Simulation summary

When an isolated Al atom on suspended single-layer h-BN containing a V_B, strained 2% biaxially in tension is calculated with rev-vdW-DF2 on r²SCAN+rVV10 geometries (remark: the same calculation in r2SCAN+rVV10 missed its lab check), the binding strength at the deepest site, measured from the isolated atom (positive if bound) is 11.05 eV and the energy at the global minimum site vs. adatom on the pristine sheet is -10.70 eV.

We ran rev-vdW-DF2 on r²SCAN+rVV10 geometries on isolated Ga atom on substrate-free 1T-SnS₂ single layer with a cross-layer S vacancy pair on nearest-neighbour top and bottom sites (remark: the same calculation in r2SCAN+rVV10 missed its lab check) and found that its binding strength at the deepest site, measured from the isolated atom (positive if bound) is 2.28 eV and its energy at the global minimum site vs. adatom on the pristine sheet is 0.14 eV.

We ran RPBE on r²SCAN+rVV10 geometries on one Pt atom on free-standing monolayer h-BN with a four-atom hole (one N and its three neighbours) (remark: the same calculation in r2SCAN+rVV10 missed its lab check) and found that its binding strength at the deepest site, measured from the isolated atom (positive if bound) is 5.32 eV and its energy at the global minimum site vs. adatom on the pristine sheet is -4.29 eV.

When single Rh atom on suspended single-layer 1T-HfSe₂ with one V_Se in the top face is calculated with HSE06+rVV10 on r²SCAN+rVV10 geometries (remark: the same calculation in r2SCAN+rVV10 missed its lab check), the binding strength at the deepest site, measured from the isolated atom (positive if bound) is 5.01 eV and the energy at the global minimum site vs. adatom on the pristine sheet is -1.19 eV.

We ran r²SCAN+rVV10 on Sn adatom on free-standing 1L 1H-WSe₂ with a WSe6 nanopore (one W and all six Se bonded to it absent) (remark: this method missed its lab check; the empty opening is metastable) and found that its binding strength at the deepest site, measured from the isolated atom (positive if bound) is 7.03 eV, its energy at the most stable site relative to bulk Sn is -3.64 eV and its energy at the global minimum site vs. adatom on the pristine sheet is -6.05 eV.

We ran rev-vdW-DF2 on r²SCAN+rVV10 geometries on lone Ta atom on a free-standing 1H-MoS₂ sheet, one layer thick, with Nb substituting for one Mo (remark: the same calculation in r2SCAN+rVV10 missed its lab check; a lower state that displaces an atom of the sheet isn't counted) and found that its binding strength at the deepest site, measured from the isolated atom (positive if bound) is 4.90 eV and its energy at the global minimum site vs. adatom on the pristine sheet is -1.73 eV.

When one Sb atom on free-standing pristine monolayer 1H-WS2 is calculated with rev-vdW-DF2 on r²SCAN+rVV10 geometries (remark: the same calculation in r2SCAN+rVV10 missed its lab check), the binding strength at the deepest site, measured from the isolated atom (positive if bound) is 0.28 eV and the saddle-point energy for permeation relative to the free atom is 7.41 eV.

When a single Ga adatom on suspended graphene with a Stone–Wales (55-77) defect is calculated with rev-vdW-DF2 on r²SCAN+rVV10 geometries (remark: the same calculation in r2SCAN+rVV10 missed its lab check), the binding strength at the deepest site, measured from the isolated atom (positive if bound) is 1.62 eV, the saddle-point energy for permeation relative to the free atom is 3.58 eV, the energy at the global minimum site vs. adatom on the pristine sheet is -0.60 eV and the energy of the penetration transition state referenced to the adatom on the pristine sheet is 4.59 eV.

We ran HSE06+rVV10 on r²SCAN+rVV10 geometries on one Mg atom on free-standing monolayer 1H-MoSe2 with two Se vacancies, one in each face and as close as they can be (remark: the same calculation in r2SCAN+rVV10 missed its lab check) and found that its binding strength at the deepest site, measured from the isolated atom (positive if bound) is 1.64 eV, its saddle-point energy for permeation relative to the free atom is 0.14 eV, its energy at the global minimum site vs. adatom on the pristine sheet is -1.25 eV and its energy of the penetration transition state referenced to the adatom on the pristine sheet is 0.53 eV.

We ran HSE06+rVV10 on r²SCAN+rVV10 geometries on one Zn atom on free-standing monolayer h-BN with a 21.8° tilt boundary of pentagons and heptagons, with N-N bonds (remark: the same calculation in r2SCAN+rVV10 missed its lab check) and found that its binding strength at the deepest site, measured from the isolated atom (positive if bound) is 0.18 eV, its saddle-point energy for permeation relative to the free atom is 3.13 eV, its energy at the global minimum site vs. adatom on the pristine sheet is -0.04 eV and its energy of the penetration transition state referenced to the adatom on the pristine sheet is 3.27 eV.

When one In atom on suspended single-layer h-BN with a 21.8° tilt GB made of 5-7 rings, N-N bonded is calculated with rev-vdW-DF2 on r²SCAN+rVV10 geometries (remark: the same calculation in r2SCAN+rVV10 missed its lab check), the binding strength at the deepest site, measured from the isolated atom (positive if bound) is 0.57 eV, the saddle-point energy for permeation relative to the free atom is 3.84 eV, the energy at the global minimum site vs. adatom on the pristine sheet is -0.28 eV and the energy of the penetration transition state referenced to the adatom on the pristine sheet is 4.13 eV.

When one calcium atom on an unsupported, defect-free monolayer of 1T-TiS₂ is calculated with HSE06+rVV10 on r²SCAN+rVV10 geometries (remark: the same calculation in r2SCAN+rVV10 missed its lab check), the binding strength at the deepest site, measured from the isolated atom (positive if bound) is 4.36 eV and the saddle-point energy for permeation relative to the free atom is -0.14 eV.

We ran rev-vdW-DF2 on r²SCAN+rVV10 geometries on one Ti atom on free-standing monolayer 1H-WSe2 with two neighbouring empty Se columns (remark: the same calculation in r2SCAN+rVV10 missed its lab check) and found that its binding strength at the deepest site, measured from the isolated atom (positive if bound) is 5.21 eV, its saddle-point energy for permeation relative to the free atom is -4.10 eV, its energy at the global minimum site vs. adatom on the pristine sheet is -3.46 eV and its energy of the penetration transition state referenced to the adatom on the pristine sheet is -2.35 eV.

When one Sb atom on a free-standing graphene membrane with an O-substituted one-ring nanopore (6 C atoms missing, 6 rim atoms replaced by O) is calculated with RPBE on r²SCAN+rVV10 geometries (remark: the same calculation in r2SCAN+rVV10 missed its lab check), the binding strength at the deepest site, measured from the isolated atom (positive if bound) is -0.10 eV, the saddle-point energy for permeation relative to the free atom is 1.45 eV, the energy at the global minimum site vs. adatom on the pristine sheet is 0.01 eV and the energy of the penetration transition state referenced to the adatom on the pristine sheet is 1.36 eV.

We ran r²SCAN+rVV10 on one Sn atom on a free-standing graphene membrane with a N-substituted one-ring nanopore (6 C atoms missing, 6 rim atoms replaced by N) (remark: this method missed its lab check) and found that its binding strength at the deepest site, measured from the isolated atom (positive if bound) is 4.62 eV, its energy at the most stable site relative to bulk Sn is -1.23 eV and its energy at the global minimum site vs. adatom on the pristine sheet is -4.16 eV.

We ran PBEsol on rescaled r²SCAN geometries on the Cl-F complex formed by replacing two Cu atoms with one Cl and one F in copper (Cu) (space group Fm3̄m, no. 225) (108-site supercell, 4.86 Å apart, on lattice sites 4.37 Å apart, sharing no host neighbours) (remark: the same calculation in r2SCAN missed its lab check on indium's pairs in Cu and Ag) and found that its binding energy Eb (positive values indicate an attractive interaction) is -0.015 eV.